Calculated properties

Q: What does PBEsol give for ordered CdSe0.75Te0.25 (R3m) (remark: without LO-TO splitting)?
A: The highest zone-center phonon frequency is 192 cm⁻¹.

Task: estimate the PET-OMat-S (machine-learned potential) result for Ba2LiAuAs2 (P-6m2) (+1% biaxial strain in the (10-10) plane) (remark: without LO-TO splitting).
Answer: highest zone-center phonon frequency 328 cm⁻¹

Q: What does PBEsol give for Zn2SnTe4 (I-4) (remark: without LO-TO splitting)?
A: The highest zone-center phonon frequency is 195 cm⁻¹.

Task: estimate the MACE-MPA-0+D3(BJ) (machine-learned potential) result for InB2AlN4 (I-4) (remark: without LO-TO splitting).
Answer: highest zone-center phonon frequency 766 cm⁻¹

Task: estimate the HSE06 result for Zr3Pd4P4 (I-42m) (remark: without LO-TO splitting).
Answer: highest zone-center phonon frequency 376 cm⁻¹

Q: What does PBEsol give for ZrCuGaAl (Pmmm) (remark: without LO-TO splitting)?
A: The highest zone-center phonon frequency is 338 cm⁻¹.

Q: What does PBEsol give for HgZn3TeSe3 (Pm) (remark: without LO-TO splitting)?
A: The highest zone-center phonon frequency is 216 cm⁻¹.

Task: estimate the HSEsol result for NiSnF6 (R-3) (at 10 GPa) (remark: without LO-TO splitting).
Answer: highest zone-center phonon frequency 661 cm⁻¹